Calculated properties

formula & symmetry & case & theory & remark & result \\
\hline
low-cristobalite SiO2 (101) facet carrying trimethylsilyloxy groups at 2.4/nm² and OH at 2.4/nm² & - & C atom (in a molecule with no bond to the surface; bonded to 2 H, N and C; one of 4 alike) of intact adsorbed Hf(NEtMe)4, θ = 0.61 nm⁻² & PBEsol ΔSCF on r²SCAN+rVV10 geometries & not checked against measurements; one of several forms of this termination & C 1s BE shift from C with 2 H, N and C as bonded neighbors in TEMAH vapor -0.68 eV \\
NH2NH adsorbed on Ru(0001) precovered with 1.3 cod per nm² & - & 1.59 nm² cell, cod: 1,5-cyclooctadiene & optB88-vdW//rev-vdW-DF2 & the same calculation in rev-vdW-DF2 missed its lab check on clean surfaces; the clean surface's cell may differ in width & ΔΔE_ads vs. clean surface (positive = weaker binding) 0.31 eV \\
AlF3 & - & recoiling F atom, α-AlF3 lattice, atom bound to 2 Al, 176-atom simulation cell, 0 K, knock-on along [0.76 0.24 -1 0.91], 28° from the nearest bond direction, trajectory line passing 0.7 Å from the F atom 5.0 Å in front & r²SCAN molecular dynamics & - & greatest distance of the primary recoil atom from its original site for an initial kinetic energy of 35.7 eV 2.69 angstrom; greatest distance of the primary recoil atom from its original site for an initial kinetic energy of 42.8 eV 4.09 angstrom; greatest distance of the primary recoil atom from its original site for an initial kinetic energy of 46.9 eV 4.45 angstrom; greatest distance of the primary recoil atom from its original site for an initial kinetic energy of 51.4 eV 4.41 angstrom \\
gaseous ZnH2 & - & name: zinc dihydride & G0W0@ωB97X-D3(BJ)//ωB97X-D3(BJ) & not checked against measurements & electron binding energy of occupied level 2, numbered downward from the highest with degenerate levels taken together 12.6 eV; electron binding energy of occupied level 3, numbered downward from the highest with degenerate levels taken together 17.5 eV; electron binding energy of occupied level 4, numbered downward from the highest with degenerate levels taken together 17.7 eV \\
wet-etch step in which H3PO4 and H3O⁺ in water jointly break the Si-O bond of the SiO2 cluster model Si(OH)3-OSi(OH)3 & - & associative route in 1 M pre-associated etchant with 3 extra explicit solvent waters & ωB97M-V/SMD//B3LYP-D4 & this method missed its lab check & reactant complex (RC) electronic energy relative to infinitely separated reactants -71.2 kJ mol⁻¹; Eel(TS1) − Eel(separated reactants) for Si–O bond formation with H transfer -21.4 kJ mol⁻¹; electronic energy change from the separated reactants to the second transition state, in which the Si–O bond is cleaved and 2 H transfers take place -5.8 kJ mol⁻¹ \\
Ge–Si bond oxidation in GeH2(OH)-SiH3 (SiGe model cluster) by aqueous ClO⁻ & - & stepwise oxidation mechanism, 3 additional explicit waters, etchant concentration 1 mol/L & ωB97M-V/C-PCM//B3LYP-D4 & this method missed its lab check & ΔG(separated reactants → reactant complex) at 25 °C 24.6 kJ mol⁻¹; G(adduct intermediate) − G(separated reactants) at 25 °C 26.1 kJ mol⁻¹; ΔG‡_TS2 vs. infinitely separated reactants, Si-O formation with Ge-Si and O-Cl scission, 25 °C 36.8 kJ mol⁻¹; Gibbs free energy of the product complex relative to the separated reactants at 25 °C -417.8 kJ mol⁻¹ \\
glassy Al3O3N & - & one Ne atom, at one cell's bottleneck, in a ring of 5 Al, 1 N and 4 O atoms, centred 1.61 Å from the nearest atom of the undisturbed glass, closest contact Ne to O 2.12 Å, at the transition state & r²SCAN+rVV10 & a learned potential made the glass & ω_harm of the guest (highest mode, fixed host) 490 cm-1; harmonic wavenumber ν̃ of the 2nd highest guest mode in a rigid glass matrix 280 cm-1 \\
elementary step AlClF* → AlCl* + F* at the Al/Ru-terminated (110) surface of RuAl & - & - & optB88-vdW//rev-vdW-DF2 & this method puts whole depositions too far uphill & reaction energy at infinite separation of the adsorbed species 0.55 eV \\
a-In-Zn-O (cation ratio In:Zn = 5:1) & - & In atom (bonded to 6 O at 2.13 to 2.33 Å), defect-free, melt-quenched sample 4 & LAK on r²SCAN geometries & such values missed their lab check, which had only other elements; a learned potential made the glass & ¹¹⁵In nuclear quadrupole coupling constant (C_Q) 135 MHz \\
Sb-substituted 2H-WS2 (P63/mmc, 1% of S replaced, N_Sb = 3.7×10²⁰ cm⁻³) & - & layered crystal in bulk form, neutral dopant superlattice, r2SCAN+rVV10 cell parameters of the undoped host, SOC excluded & r²SCAN on r²SCAN+rVV10 geometries & not checked against measurements & depth of EF below the valence-band edge for rigid undoped-host bands with the same hole count 0.268 eV; N(EF) of the undoped host with rigid bands at the same hole concentration 2.1e+21 per eV per cm³ \\
a-Ga-Zn-O (cation ratio Ga:Zn = 1:5) & - & O atom (neighbours Zn at 1.89 Å (which has 4 O), Ga at 1.90 Å (5 O), Zn at 1.94 Å (4 O); 3.5 Å from the defect) at an O vacancy (charge 0; the missing O was bonded to 1 Ga and 3 Zn; nearest metals Zn at 1.6 Å, Ga at 1.6 Å, Zn at 2.4 Å, Zn at 2.4 Å and Ga at 3.2 Å) & LAK with a full core hole on r²SCAN geometries & such values missed their lab check; a learned potential made the glass & change in oxygen K-edge X-ray absorption onset energy from that of the same atom without the defect -0.36 eV; O K-edge XANES centroid shift (same atom, with defect minus without) 0.29 eV \\
dissociation of adsorbed MoO2F2 into adsorbed MoO2F and F on Si-precovered Mo(110) (10.7 Si atoms per nm²) & - & in-plane cell area 1.12 nm² & r²SCAN+rVV10//rev-vdW-DF2 & the same calculation in rev-vdW-DF2 missed its lab check on clean surfaces' barriers; the surface itself rearranges; an adsorbed state may be short-lived; no saddle, as the path falls straight to the products & ΔE_max of the proposed path vs. adsorbed reactant 0.26 eV \\
Al3Sc & Pm-3m & randomly placed Sb atoms on Al sites, 16% of Al sites, equivalent to 12.0 per 100 total lattice sites, no thermal vibrations, isotropic average & r²SCAN + Kubo-Greenwood on PBEsol geometries & - & ρ_res 38.4 μΩ·cm; specific residual resistivity of the defects ρ0/c 3.2 μΩ cm per % of sites \\
zero-bias junction of FE Hf0.5Zr0.5O2(001) (Pca2_1) with Ti-terminated TiN(111) on both sides & - & 8 cation planes thick, ordered alloy, rock-salt TiN strained to fit the film, abrupt single-domain model, polarization counted from cubic fluorite, with Al in place of the metal of the electrode's first plane at its top interface, polarized toward the top interface, at the interface that the polarization points away from & r²SCAN+rVV10 & not checked against measurements; the film became distorted at an interface & density of atomic contacts across the interface between film-side O and electrode-side Ti 22.7 per nm²; d_min(O_film–Ti_electrode) 2.05 angstrom; mean contact distance between the film's oxygen and the electrode's titanium atoms 2.15 angstrom; density of atomic contacts across the interface between film-side Zr and electrode-side Ti 13.9 per nm²; d_min(Zr_film–Ti_electrode) 2.89 angstrom; mean contact distance between the film's zirconium and the electrode's titanium atoms 3.46 angstrom \\
gas-phase reaction Re(CF3)(CO)5 → Re(CO)5 + CF3 & - & - & a collision-limit estimate on r²SCAN-D4//PBE0-D3(BJ) & not checked against measurements & common logarithm of an upper bound on the high-pressure-limit rate constant in s⁻¹ at 200 °C -8.2; common logarithm of an upper bound on the high-pressure-limit rate constant in s⁻¹ at 300 °C -3.4; common logarithm of an upper bound on the high-pressure-limit rate constant in s⁻¹ at 400 °C 0.0 \\
wurtzite AlN & P63mc & H–Hf defect pair (H_{i}–Hf_{Al}), charge +1, spin 1/2, about Cs symmetry, nucleus: Al with 4 N at 1.88 to 1.90 Å, 4.06 Å from the atom with the most spin & PBEsol on HSE06 geometries & this charge is never the stable one; the isotropic part lacks core polarization & a_iso(²⁷Al) 22.7 MHz; ²⁷Al anisotropic hyperfine constant b (A∥ = a + 2b) 2.29 MHz \\
H2O* dissociation to OH* and H* on the Rh(211) surface with 1.7 preadsorbed EtCp ligands per nm² & - & in-plane cell area 1.78 nm² & r²SCAN+rVV10//rev-vdW-DF2 & the same calculation in rev-vdW-DF2 missed its lab check on clean surfaces' barriers; the slab's lower magnetic state isn't used; the clean surface's cell may differ in width & difference in gas-referenced transition-state energy between the covered and clean surfaces (covered − clean) 0.12 eV \\
ordered Mg0.75Cd0.25Te & P-43m & As replacing Mg, alloy with an ordered atomic arrangement & DD-RSH-CAM & spin-orbit coupling matters here, and is left out; a charge may not be stable & (2-/3-) defect level above the top of the valence band 3.32 eV; (2-/3-) defect level below the bottom of the conduction band 0.04 eV \\
β-Si3N4(10-10) with 4.5 NH2 and 4.5 NH per nm² & - & band of the N-H stretch of NH bonded to two Si (2 modes per cell) at the reacting site after the step N-H* + Hf(NMe2)4 → N-Hf(NMe2)3* + HNMe2, 1.3 nm² cell & rev-vdW-DF2 & the product may have lower forms & mean bond distance of the stretching bonds 1.021 angstrom \\
low-density non-crystalline InGaZnO4 (mass density 5.24 g/cm³) & - & O atom (bonded to 2 Ga and 1 Zn; 2.52 Å from the defect) at an O vacancy with one H 4.2 Å away (charge -1; as H on metal; the missing O was bonded to 2 In and 1 Zn; the metals nearest to the vacant site are In at 1.6 Å, In at 1.8 Å, Zn at 2.2 Å, Zn at 2.6 Å and In at 3.4 Å) & LAK on r²SCAN geometries & such values missed their lab check; a learned potential made the glass; metals trap two of the electrons, and in HSE06 such forms are almost never as stable as charge +1 & electric quadrupole coupling constant C_Q of the O-17 nucleus 4.58 MHz \\
exit-channel complex of the gas-phase GaHF2 + AlH3 → GaH2F + AlH2F ligand exchange & - & multiplicity = 1 & PBE0-D3(BJ)//ωB97X-D3(BJ) & not checked against measurements & relative enthalpy at 298 K (vs. separated reactants) -281.8 kJ mol⁻¹ \\
initially bare Si(100), with buckled dimers (p(2×2)), after adsorbing 5.1 HCl per nm² & - & 1.18 nm² cell & r²SCAN+rVV10 & a rebuilt layer, which a real surface needn't reach; this method missed its lab check on level shifts & vacuum-level shift ΔE_vac from the unmodified surface, with the slab-interior potential as reference 0.33 eV \\
surface step CHCHCHCC* + O* → CCHCHCC* + OH* on the (100) face of iridium & - & - & RPBE//rev-vdW-DF2 & a lower minimum lies just before the saddle & activation barrier with respect to the separately adsorbed reactants 0.60 eV \\
a-In-Ga-O (cation ratio In:Ga = 1:1) & - & O atom (bonded to 3 Ga; to 1 In and 2 Ga without the defect; 2.65 Å from the defect) at interstitial H (charge -1; as H on metal; nearest metals In at 1.7 Å, Ga at 2.7 Å, In at 2.8 Å, Ga at 2.8 Å and Ga at 3.4 Å) & HSE06 on r²SCAN geometries & such values missed their lab check; a learned potential made the glass; usually not the lowest form at this charge; the sign means little, as η is near 1 & electric quadrupole coupling constant C_Q of the O-17 nucleus 4.70 MHz \\
bilayer of GaSe-type GaInS2 (S-Ga-In-S from the bottom) on HfSe2 in AbC AbbA stacking & - & bottom-up stacking notation, uppercase anions, strained into a commensurate 1×1 cell & r²SCAN+rVV10 & not checked against measurements & vacuum-aligned VBM at Γ (upper-side vacuum) -6.226 eV; fraction of the VBM probability density in layer 1 from the bottom 100 %; fraction of the VBM probability density in layer 2 from the bottom 0.00 %; M-valley conduction band edge Ec relative to the vacuum level on the upper side -5.374 eV; layer-resolved CBM weight (layer 1, numbered bottom to top) 98 %; layer-resolved CBM weight (layer 2, numbered bottom to top) 2 % \\
hydroxylated bixbyite In2O3(111), with 3.4 bridging OH per nm² & - & reaction OH* + tBuOH → OtBu* + H2O (surface group's replacement), 1.78 nm² cell & ωB97M-V//r²SCAN+rVV10 & not checked against measurements & pre-reaction adsorption energy, negative when bound -1.33 eV \\
AlCl2I adsorbed on Al-terminated NiAl(100) & - & - & detailed balance with unit sticking on RPBE//rev-vdW-DF2 & the same calculation in rev-vdW-DF2 missed its lab check on binding energies; some starts fell apart, so it may be short-lived & desorption rate constant at 200 °C, log10(k/s⁻¹) -3.2; desorption rate constant at 300 °C, log10(k/s⁻¹) 0.3; desorption rate constant at 400 °C, log10(k/s⁻¹) 2.7 \\
gaseous Hf(NMe2)3(OAc) & - & name: (acetato)tris(dimethylamido)hafnium & r²SCAN-D4//ωB97X-D3(BJ) & not checked against measurements; the ion is at best metastable & adiabatic electron affinity (AEA) -0.06 eV; vertical detachment energy (VDE) of the anion 1.40 eV \\
decomposition of adsorbed SiH4 to adsorbed SiH3 and adsorbed H on silicon-terminated HfSi(210) (indexed with b < c < a) & - & - & rev-vdW-DF2 & not checked against measurements & reaction energy at infinite separation of the adsorbed species -0.03 eV \\
MgZnO2 (space group 26, Pmc2₁) with an Ce concentration of 6.6×10²⁰ cm⁻³ on Mg sites (3.12% of them) & - & atomically ordered alloy, neutral dopants on a regular lattice, r2SCAN cell of the dopant-free crystal, SOC off & TASK on r²SCAN geometries & not checked against measurements & average energy of the spin-majority Ce d-derived level within the conduction band, referenced to the valence-band maximum 6.87 eV; onset of the majority-spin Ce d-derived states in the conduction band above the VBM 6.74 eV; upper edge of the majority-spin Ce d band in the conduction band, above the VBM 7.04 eV; occupancy of the Ce d level in the conduction band, majority spin 0.0 %; Ce weight of the majority-spin Ce d level in the conduction band 41 % \\
gas-phase reaction of Ni(CO)3 with HBr giving the oxidative-addition product NiHBr(CO)3 & - & - & ωB97X-D3(BJ) & - & entropy change of the reaction at 298 K and 1 bar -140.0 J/(mol K); ΔZPE of reaction 7.5 kJ mol⁻¹ \\
8-cation-layer free-standing (100) slab of NaCl-type ZnO (Fm-3m) & - & 2×2 in-plane cell, uptake of 2 H2O per face per 36 Å² & r²SCAN+rVV10 & not checked against measurements & longitudinal surface stress along the 6.02 Å edge of the surface cell (negative if compressive) 1.76 N/m; surface stress perpendicular to the 6.02 Å cell edge (tensile positive) 1.77 N/m; shear surface stress along the 6.02 Å cell edge (absolute value) 0.00 N/m \\